Simulation summary

Crystal & Space group & Functional & Bulk modulus [GPa] \\
\hline
Cs2Li2TiTe4 & C222 & PBEsol & 15 \\
intermetallic Ag5Co & P4/mmm, No. 123 & PBEsol & 130 \\
RaAu2I6 & I4/mmm & PET-MAD-S 1.6 (machine-learned potential) & 27 \\
intermetallic YAg2Zn2 & I4/mmm, No. 139 & r2SCAN & 86 \\
Cd7Se3Te4 & R3m, No. 160 & Stillinger-Weber (force field) & 47 \\
zirconium niobium arsenide (ZrNbAs2) & P63mc, No. 186 & SevenNet-l3i5 (machine-learned potential) & 135 \\
NaB2NbO6 & R-3 & MACE-MPA-0 (machine-learned potential) & 52 \\
cesium rubidium magnesium iodide (CsRb2MgI5) & Immm, No. 71 & PET-OMat-S (machine-learned potential) & 11 \\
nickel zinc silicide (NiZn2Si) & I4/mmm, No. 139 & MACE-MPA-0 (machine-learned potential) & 128 \\
B2Ga2NSr & I4/mmm, No. 139 & PBEsol & 103 \\
TaNbCo4B4 & Cmmm & HSE06 & 317 \\
Rh3Sn & Pm-3m & rev-vdW-DF2 & 214 \\